Calculations on In5PAs4 (Cm) with HSE06 yield a computed largest E<sub>g</sub> near the Fermi energy of 0.580 eV and a computed energy gap between occupied and unoccupied states of 0.580 eV.
With LAK, we obtain for monoclinic Al<sub>4</sub>SbPAs<sub>2</sub> (Pm, monoclinic) a computed largest E<sub>g</sub> near the Fermi energy of 1.467 eV and a computed energy gap between occupied and unoccupied states of 1.467 eV.
Calculations on Cd substituting for Mg (site 2 of 3) in Mg3Zn5O8 (Imm2) (1 in 6) with PBE+D3(BJ) yield a computed largest E<sub>g</sub> near the Fermi energy of 1.448 eV and a computed energy gap between occupied and unoccupied states of 1.448 eV.
With HSE06@PBE, we obtain for Te substituting for Cl in Rb2ClI (P4/mmm) (1 in 8) a computed largest E<sub>g</sub> near the Fermi energy of 2.618 eV, a computed energy gap between occupied and unoccupied states of 1.564 eV, a total spin magnetic moment of the cell of 1 Bohr magnetons and a maximum site-projected spin moment of 0.305 Bohr magnetons.